Calculated properties

formula, system, theory, remark, result
polar Pca2₁ phase of HfO2 with 6.25 cat.% La and 6.25 cat.% Nb, "(001) epitaxial film, biaxial strain of -2%, alloy modelled by one Hf28La2Nb2O64 SQS, spatially uniform switching where the spacer layers turn polar and the polar layers turn into spacers", LDA, not checked against measurements, "switching barrier 53.0 meV per formula unit; energy of the reversed state relative to the start, with the dopants left in place -2.6 meV per formula unit; spontaneous polarization (half the charge switched along c) 59.6 μC/cm²"
CuCl2(001) surface, "top Cu atom (originally bonded to 4 Cl) carrying 2 tfac (the surface has 2 Cl fewer; tfac = trifluoroacetylacetonate), 1.67 nm² surface cell", r2SCAN+rVV10, "a lower magnetic state may exist; a state is an ion pair, not a neutral adsorbed molecule; its electronic state is in doubt", Bader charge of the Cu atom 1.29 e; total Bader charge of the ligands -0.88 e; outward displacement of the Cu atom 4.11 Å; number of the Cu atom's remaining bonds to the surface 0
clean W(110), "C atom (bonded to 3 H and C; C-C 1.53 Å; one of 2 alike) of intact adsorbed AlEt3, coverage 0.88 × 10¹⁴ cm⁻²", r2SCAN ΔSCF on r2SCAN+rVV10 geometries, "not checked against measurements; at best metastable, as a reacted form is lower", "core-level C 1s binding-energy shift (relative to C bonded to 3 H and C in gaseous AlEt3, after adding the adsorbate-free surface's work function) -0.80 eV; initial-state part of the C 1s shift (relative to C bonded to 3 H and C in gaseous AlEt3, after adding the adsorbate-free surface's work function) 1.24 eV; final-state (screening) part of the C 1s shift (relative to C bonded to 3 H and C in gaseous AlEt3, after adding the adsorbate-free surface's work function) -2.04 eV"
the aqueous cleavage of the Si-N bond of Si(NHSiH3)2(NH2)-NH2 (a cluster model of silicon nitride) by HO2⁻ (keeping its O-O bond), "3 further explicit waters, etchant at 1 mol/L, associative path", r2SCAN-D4/SMD//B3LYP-D4, this method missed its lab check, "Gibbs energy of the reactant complex relative to the separated reactants (25 °C) 13.9 kJ/mol; Gibbs energy of the first transition state relative to the separated reactants (Si-O forms, 25 °C) 33.7 kJ/mol; Gibbs energy of the first intermediate relative to the separated reactants (adduct, 25 °C) 20.5 kJ/mol; Gibbs energy of the second transition state relative to the separated reactants (H transfer, 25 °C) 25.5 kJ/mol; Gibbs energy of the second intermediate relative to the separated reactants (adduct, 25 °C) 3.9 kJ/mol; Gibbs energy of the third intermediate relative to the separated reactants (adduct, 25 °C) 8.5 kJ/mol"